Calculated properties

## zinc-blende InP (space group F-43m), S–N complex (SP–NP), charge +1, Cs symmetry
PBEsol at r2SCAN's lattice results
average N–In bond length (4 bonds of the defect N, 64-site supercell, single k-point): 2.255 angstrom